Simulation summary

Formula & Space group & Method & Result \\
\hline
B$_2$CaF$_8$ & Pnma, No. 62 & r2SCAN+U, scaled to measurement & Mn²⁺ luminescence energy from r2SCAN+U 2.50 eV \\
CaO$_9$Si$_4$ & P2$_1$, No. 4 & r2SCAN & crystallographic density D$_x$ 2.66 g/cc; E$_{compound}$ − E$_{competing}$ phases 54 meV/atom; cohesive energy 6.37 eV per atom \\
AgCs$_2$I$_3$ & Pnma, No. 62 & r2SCAN+rVV10 & vertical energy gap from the conduction band edge to the next band up 0.54 eV; smallest separation ΔE$_{min}$ to the next band for near-edge hole states 0.00 eV; smallest principal effective mass of holes 2.22 mₑ; maximum eigenvalue of the hole effective-mass tensor 4.96 mₑ; splitting between the spin-up and spin-down valence band maxima 0.00 eV; VB1–VB2 splitting at the VBM 0.06 eV \\
Mg2Rh3Sb2 & R3m & r2SCAN+rVV10 & bulk modulus B$_0$ 137 GPa \\